Computed values

Task: estimate the ωB97M-V/SMD//B3LYP-D4 result for the aqueous cleavage of the Si-N bond of Si(OSiH3)(NH2)2-NHSiH3 (a cluster model of silicon oxynitride) by two HF (3 further explicit waters, etchant at 1 mol/L, its parts already together, associative path) (remark: this method missed its lab check).
Answer: reactant complex (RC) electronic energy relative to infinitely separated reactants -75.6 kJ mol⁻¹, electronic energy of the Si–F bond-forming first transition state with respect to the separated reactants -64.0 kJ mol⁻¹, E_el(INT1, adduct) − E_el(separated reactants) -121.6 kJ mol⁻¹, electronic energy of the transition state involving 2 hydrogen transfers (TS2) referenced to the infinitely separated reactants -110.7 kJ mol⁻¹, electronic energy of the second intermediate (adduct) relative to the isolated reactants -150.9 kJ mol⁻¹ and TS3 electronic energy referenced to the free reactants (Si-O bond-forming step) -126.6 kJ mol⁻¹

Q: What does ωB97M-V/SMD//B3LYP-D4 give for the aqueous cleavage of the Ge-O bond of GeH2(GeH3)-OH (a cluster model of germanium) by water (associative reaction in pure water with 3 more waters included explicitly) (remark: this method missed its lab check)?
A: The reactant complex (RC) electronic energy relative to infinitely separated reactants is -29.5 kJ mol⁻¹, the ΔE_el(separated reactants → TS1, Ge–O formation + 2 H transfers) is 61.0 kJ mol⁻¹, the electronic energy of the adduct intermediate relative to the separated reactants is 60.4 kJ mol⁻¹, the electronic energy of TS2 (Ge–O bond cleavage and 2 H transfers) relative to separated reactants is 60.5 kJ mol⁻¹ and the electronic energy of the product complex relative to the isolated reactants is -29.0 kJ mol⁻¹.

Task: estimate the ωB97M-V/SMD//B3LYP-D4 result for the aqueous oxidation of the Si-H bond of SiH2(GeH3)-H (a SiGe cluster model) by H2O2 with F⁻ (+3 explicit H2O, [preassociated etchant] = 1 M, stepwise oxidation) (remark: this method missed its lab check).
Answer: reactant complex (RC) electronic energy relative to infinitely separated reactants -18.1 kJ mol⁻¹, ΔE_el(separated reactants → TS1, Si–O formation + 2 H transfers) 37.6 kJ mol⁻¹, electronic energy of the adduct intermediate relative to the separated reactants 28.0 kJ mol⁻¹, TS2 electronic energy relative to the reactant asymptote, concerted H-O formation, Si-H and O-O cleavage with H transfer 93.4 kJ mol⁻¹ and electronic energy of the product complex relative to the isolated reactants -449.7 kJ mol⁻¹

Q: What does ωB97M-V/SMD//B3LYP-D4 give for aqueous-phase scission of the yttrium–oxygen bond in Y(OH)F(H2O)-OY(OH)2(H2O) (a molecular model for Y2O3) by the F⁻ ion (3 additional explicit water molecules, 1 M etchant, pathway in which the metal first binds the incoming group) (remark: this method missed its lab check; includes the metal's uptake of water; the metal may hold too few waters; forms with a further bridge, which can be much lower, were left out)?
A: The reactant complex (RC) electronic energy relative to infinitely separated reactants is -149.8 kJ mol⁻¹, the electronic energy of the Y–F bond-forming first transition state with respect to the separated reactants is -136.0 kJ mol⁻¹ and the electronic energy ΔE_el of the second TS (H transfer with rupture of the Y–O bond) referenced to the infinitely separated reactants is -119.1 kJ mol⁻¹.

Task: estimate the ωB97M-V/SMD//B3LYP-D4 result for the aqueous cleavage of the Si-P bond of Si(OH)3-PH2 (a cluster model of phosphorus-doped silicon) by HF (associative pathway, 3 additional explicit waters, etchant concentration 1 mol/L) (remark: this method missed its lab check).
Answer: reactant complex (RC) electronic energy relative to infinitely separated reactants -35.0 kJ mol⁻¹, ΔE_el(separated reactants → TS1, Si–F formation + 2 H transfers) -3.9 kJ mol⁻¹, electronic energy of the adduct intermediate relative to the separated reactants -34.9 kJ mol⁻¹, electronic energy ΔE_el of the second TS (H transfer with rupture of the Si–P bond) referenced to the infinitely separated reactants -3.9 kJ mol⁻¹ and electronic energy of the product complex relative to the isolated reactants -133.8 kJ mol⁻¹

Task: estimate the ωB97M-V/SMD//B3LYP-D4 result for the aqueous cleavage of the Si-Si bond of SiH(OSiH3)(SiH3)-SiH3 (a cluster model of silicon's native oxide) by HF2⁻ with NH4⁺ (3 further explicit waters, etchant at 1 mol/L, its parts already together, associative path) (remark: this method missed its lab check).
Answer: reactant complex (RC) electronic energy relative to infinitely separated reactants -26.6 kJ mol⁻¹, ΔE_el(separated reactants → TS1, Si–F formation + 2 H transfers) -2.0 kJ mol⁻¹, E_el(INT1, adduct) − E_el(separated reactants) -23.5 kJ mol⁻¹, electronic energy of transition state 2, where the silicon–silicon bond breaks, relative to infinitely separated reactants 20.7 kJ mol⁻¹, electronic energy ΔE of intermediate 2 (after bond scission, with a new group bound to the centre) referenced to the free reactants 15.9 kJ mol⁻¹ and electronic energy of the third transition state relative to the separated reactants (Si-F forms and 3 H transfers) 29.4 kJ/mol

Task: estimate the ωB97M-V/SMD//B3LYP-D4 result for the oxidation of the Ge-Ge bond in the GeH2(OH)-GeH3 cluster (a model for germanium) by H2O2 in the presence of F⁻ in aqueous medium (3 additional explicit water molecules, 1 M preassociated etchant, single-step oxidation) (remark: this method missed its lab check).
Answer: reactant complex (RC) electronic energy relative to infinitely separated reactants -42.3 kJ mol⁻¹, electronic energy of the transition state relative to the separated reactants (2 Ge-O bonds form, Ge-Ge breaks, O-O breaks and H transfer) 89.1 kJ/mol and electronic energy of the product complex relative to the isolated reactants -414.5 kJ mol⁻¹

Q: What does ωB97M-V/SMD//B3LYP-D4 give for the attack of aqueous F⁻, accompanied by NH4⁺, on SiGe (modeled by the SiH2(OH)-GeH3 cluster) with rupture of the Si–Ge bond (3 additional explicit water molecules, 1 M preassociated etchant, associative pathway) (remark: this method missed its lab check)?
A: The reactant complex (RC) electronic energy relative to infinitely separated reactants is -45.4 kJ mol⁻¹, the electronic energy of the Si–F bond-forming first transition state with respect to the separated reactants is -21.2 kJ mol⁻¹, the E_el(INT1, adduct) − E_el(separated reactants) is -33.8 kJ mol⁻¹, the TS2 electronic energy (Si-Ge bond breaks, vs. free reactants) is -20.5 kJ mol⁻¹, the electronic energy ΔE of intermediate 2 (after bond scission, with a new group bound to the centre) referenced to the free reactants is -34.7 kJ mol⁻¹ and the electronic energy of the third transition state (hydrogen transfer) with respect to the separated reactants is -17.8 kJ mol⁻¹.

Q: What does ωB97M-V/SMD//B3LYP-D4 give for the aqueous cleavage of the Si-N bond of SiF3-NHSiH3 (a cluster model of silicon nitride) by HF2⁻ (6 further explicit waters, etchant at 1 mol/L, associative path) (remark: this method missed its lab check)?
A: The reactant complex (RC) electronic energy relative to infinitely separated reactants is -10.4 kJ mol⁻¹, the E_el(INT1, adduct) − E_el(separated reactants) is -55.6 kJ mol⁻¹, the electronic energy of the transition state involving 4 hydrogen transfers (TS2) referenced to the infinitely separated reactants is -44.7 kJ mol⁻¹, the electronic energy of the second intermediate (adduct) relative to the isolated reactants is -63.1 kJ mol⁻¹, the electronic energy of TS3 (2 H transfers) relative to the separated reactants is -32.9 kJ mol⁻¹ and the ΔE(IM3, adduct) relative to separated reactants is -63.7 kJ mol⁻¹.

Q: What does ωB97M-V/SMD//B3LYP-D4 give for the reaction of the SiO2 model cluster Si(OSiH3)(OH)2-OH with HF2⁻ and NH4⁺ in water that breaks the Si–O bond (3 additional explicit water molecules, 1 M preassociated etchant, associative pathway) (remark: this method missed its lab check)?
A: The reactant complex (RC) electronic energy relative to infinitely separated reactants is -56.1 kJ mol⁻¹, the electronic energy of TS1 (Si–F bond formation and H transfer) relative to the separated reactants is -20.9 kJ mol⁻¹, the E_el(INT1, adduct) − E_el(separated reactants) is -45.8 kJ mol⁻¹, the electronic energy of the second intermediate (adduct) relative to the isolated reactants is -51.4 kJ mol⁻¹, the ΔE(IM3, adduct) relative to separated reactants is -52.4 kJ mol⁻¹ and the electronic energy of the third saddle point (Si-O breaking) relative to the separated-reactant limit is -47.1 kJ mol⁻¹.

Q: What does ωB97M-V/SMD//B3LYP-D4 give for the reaction of H3PO4 with the aluminum silicate model compound Al(OH)2(H2O)-OSi(OH)3 to break the Al–O bond under aqueous conditions (3 additional explicit water molecules, 1 M etchant, pathway in which the metal first binds the incoming group) (remark: this method missed its lab check; includes the metal's uptake of water; the metal may hold too few waters; forms with a further bridge, which can be much lower, were left out)?
A: The reactant complex (RC) electronic energy relative to infinitely separated reactants is -114.1 kJ mol⁻¹, the E_el(INT1, bond intact, new non-water group on the metal) − E_el(separated reactants) is -103.5 kJ mol⁻¹, the electronic energy change from separated reactants to the second intermediate, in which the metal has gained a ligand other than water and the bond is still intact is -149.2 kJ mol⁻¹ and the electronic energy of TS3 (2 H transfers) relative to the separated reactants is -96.5 kJ mol⁻¹.

Task: estimate the ωB97M-V/SMD//B3LYP-D4 result for the Si-H bond of Si(SiH3)2F-H, a model cluster for silicon, oxidized by aqueous H2O2 in the presence of HCl (+3 explicit H2O, [preassociated etchant] = 1 M, stepwise oxidation) (remark: this method missed its lab check).
Answer: reactant complex (RC) electronic energy relative to infinitely separated reactants -39.0 kJ mol⁻¹, electronic energy of TS1 (Si–O bond formation and H transfer) relative to the separated reactants 13.5 kJ mol⁻¹, electronic energy of the adduct intermediate relative to the separated reactants 12.8 kJ mol⁻¹, ΔE_TS2 vs. isolated reactants, H-O formation + Si-H scission + O-O scission 63.1 kJ mol⁻¹ and electronic energy of the product complex relative to the isolated reactants -488.3 kJ mol⁻¹

Task: estimate the ωB97M-V/SMD//B3LYP-D4 result for the SiH3-SiH3 silicon cluster model with its Si-Si bond oxidized by HO2⁻ in aqueous solution (with 6 extra water molecules treated explicitly, 1 mol L⁻¹ etchant, oxidation via a multistep mechanism) (remark: this method missed its lab check).
Answer: reactant complex (RC) electronic energy relative to infinitely separated reactants -20.0 kJ mol⁻¹, electronic energy of the Si–O bond-forming first transition state with respect to the separated reactants -22.8 kJ mol⁻¹, electronic energy of the intermediate relative to separated reactants, bond intact -33.1 kJ mol⁻¹, electronic energy of the second transition state relative to the separated reactants (Si-O forms, Si-Si breaks and O-O breaks) 12.6 kJ/mol and electronic energy of the product complex relative to the isolated reactants -555.2 kJ mol⁻¹

Task: estimate the ωB97M-V/SMD//B3LYP-D4 result for the aqueous cleavage of the Si-Si bond of SiH(OH)-Si on an edge of a ten-atom cage cut from silicon and capped with H, as on a (100) face (a cluster model of silicon) by F⁻ with NH4⁺ (3 further explicit waters, etchant at 1 mol/L, its parts already together, associative path) (remark: this method missed its lab check).
Answer: reactant complex (RC) electronic energy relative to infinitely separated reactants -50.8 kJ mol⁻¹, electronic energy of the Si–F bond-forming first transition state with respect to the separated reactants -29.5 kJ mol⁻¹, E_el(INT1, adduct) − E_el(separated reactants) -39.8 kJ mol⁻¹, electronic energy of transition state 2, where the silicon–silicon bond breaks, relative to infinitely separated reactants -23.9 kJ mol⁻¹, electronic energy ΔE of intermediate 2 (after bond scission, with a new group bound to the centre) referenced to the free reactants -30.2 kJ mol⁻¹ and electronic energy of the third transition state (hydrogen transfer) with respect to the separated reactants -10.3 kJ mol⁻¹

Task: estimate the ωB97M-V/SMD//B3LYP-D4 result for the aqueous cleavage of the Ge-Ge bond of GeH(OH)2-GeH3 (a cluster model of germanium) by NH2O⁻ (3 further explicit waters, etchant at 1 mol/L, associative path) (remark: this method missed its lab check).
Answer: reactant complex (RC) electronic energy relative to infinitely separated reactants -61.1 kJ mol⁻¹, E_el(INT1, adduct) − E_el(separated reactants) -59.1 kJ mol⁻¹, electronic energy of transition state 2, where the germanium–germanium bond breaks, relative to infinitely separated reactants 2.3 kJ mol⁻¹, electronic energy ΔE of intermediate 2 (after bond scission, with a new group bound to the centre) referenced to the free reactants -14.4 kJ mol⁻¹, electronic energy of the third transition state (hydrogen transfer) with respect to the separated reactants 16.9 kJ mol⁻¹ and electronic energy of the product complex relative to the isolated reactants -59.0 kJ mol⁻¹

Task: estimate the ωB97M-V/SMD//B3LYP-D4 result for the aqueous cleavage of the Ge-Ge bond of Ge(GeH3)3-GeH3 (a cluster model of germanium) by water (helped by H3PO4) (3 further explicit waters, etchant at 1 mol/L, direct path with no adduct) (remark: this method missed its lab check).
Answer: reactant complex (RC) electronic energy relative to infinitely separated reactants -34.6 kJ mol⁻¹, electronic energy of the first transition state relative to the separated reactants (Ge-O forms and Ge-Ge breaks) 125.5 kJ/mol, electronic energy of the post-cleavage intermediate (new group on the central atom) minus the sum of the electronic energies of the isolated reactants 121.1 kJ mol⁻¹ and E_el(TS2, H transfer) − E_el(separated reactants) 126.1 kJ mol⁻¹